Simulation summary

Task: estimate the DFT-r2SCAN result for Y₂NiRh₂Si₃ (space group Amm2).
Answer: n(Si 3p) per atom summed over filled states 2.9 and mean energy of the filled silicon 3p states measured from the Fermi level -3.45 eV